DFT results

(Gd, Nb) co-doped monoclinic HfO2 (P21/c) with 12.5% Gd and 12.5% Nb on the cation sites, zero stress, one Hf24Gd4Nb4O64 special quasirandom structure (SQS)
functional: r²SCAN+rVV10
remark: not checked against measurements
VRH bulk modulus: 159 GPa
polycrystalline shear modulus in the Hill approximation: 93 GPa

polar orthorhombic HfO2 (space group Pca2_1) with 12.5% of the cations replaced by Al and 12.5% by Ta, zero stress, one Hf24Al4Ta4O64 special quasirandom structure (SQS)
functional: LDA
remark: not checked against measurements; uncertain, as one strain is very soft
VRH bulk modulus: 197 GPa
polycrystalline shear modulus in the Hill approximation: 101 GPa

polar orthorhombic Hf0.5Zr0.5O2 (space group Pca2_1) with 6.25% of the cations replaced by Sc and 6.25% by Ta, zero stress, one Hf14Zr14Sc2Ta2O64 special quasirandom structure (SQS)
functional: r2SCAN
remark: not checked against measurements
VRH bulk modulus: 208 GPa
polycrystalline shear modulus in the Hill approximation: 111 GPa

La-doped monoclinic Hf0.5Zr0.5O2 (P21/c) with La on 18.8% of cation sites and charge-compensating vacancies on 4.69% of O sites, zero stress, one Hf13Zr13La6O61 special quasirandom structure (SQS)
functional: r²SCAN+rVV10
remark: not checked against measurements
VRH bulk modulus: 133 GPa
polycrystalline shear modulus in the Hill approximation: 68 GPa

polar orthorhombic (Pca21) ZrO2 with V on 12.5% of the cation sites and N on 6.25% of the anion sites, stress-free, one quasi-random Zr28V4O60N4 cell
functional: PBEsol
remark: not checked against measurements; a more distorted form of the stress-free polar phase is lower
VRH bulk modulus: 179 GPa
polycrystalline shear modulus in the Hill approximation: 73 GPa

Ca-substituted polar orthorhombic HfO2 with Ca on 3.12% of cation sites and 1.56% of the O sites vacant to compensate it, zero stress, one Hf31CaO63 special quasirandom structure (SQS)
functional: LDA
remark: not checked against measurements
VRH bulk modulus: 232 GPa
polycrystalline shear modulus in the Hill approximation: 112 GPa

polar orthorhombic (Pca21) Hf0.5Zr0.5O2 with Nb on 12.5% of the cation sites and compensating vacancies on 3.12% of the cation sites, stress-free, one quasi-random Zr14Hf13Nb4O64 cell
functional: r2SCAN
remark: not checked against measurements
VRH bulk modulus: 170 GPa
polycrystalline shear modulus in the Hill approximation: 98 GPa

Gd,Sc-codoped polar orthorhombic (Pca2_1) ZrO2 with Gd on 3.12% and Sc on 3.12% of the cation sites and compensating vacancies on 1.56% of the O sites, zero stress, one Zr30GdScO63 special quasirandom structure (SQS)
functional: r2SCAN
remark: not checked against measurements
VRH bulk modulus: 202 GPa
polycrystalline shear modulus in the Hill approximation: 98 GPa